{"compound": "Si(100)-(2×1):Cl with Cl–Si–Si–Cl dimers", "system": "surface Si atom (bonded to Cl and 3 Si; 3.2 Å below the adsorbate-free surface's top heavy atom) beside intact adsorbed RuO4, areal coverage of 0.85 per square nanometer", "method": "r2SCAN ΔSCF on r2SCAN+rVV10 geometries", "remark": "its lab check passed, but had no case like this; at best metastable, as a reacted form is lower; a bond of the surface opens", "Si 2p3/2 BE (vs. E_vac of the adsorbate-free surface, one-point calibration to experiment) [eV]": 105.75, "ΔEB(Si 2p3/2) relative to the substrate line [eV]": 0.82, "initial-state part of BE(Si 2p3/2) − BE(substrate Si 2p3/2) [eV]": 0.67, "screening component of the substrate-referenced silicon 2p3/2 binding-energy shift [eV]": 0.15}
{"compound": "dried amorphous SiO2, with strained, exposed Si and 1.4 free OH per nm²", "system": "surface Si atom (bonded to 3 O, and to F of the adsorbate; 1.5 Å below the adsorbate-free surface's top heavy atom) beside reacted SiF4 (split into F3Si (on O) and F (on Si)), coverage 0.69 per nm²", "method": "PBEsol ΔSCF on r2SCAN+rVV10 geometries", "remark": "its lab check passed, but had no case like this; one small patch, and a learned potential made the glass; the surface is metastable, as it has a lower form; other products may be lower", "Si 2p3/2 BE (vs. E_vac of the adsorbate-free surface, one-point calibration to experiment) [eV]": 109.12, "ΔEB(Si 2p3/2) relative to the substrate line [eV]": 0.55}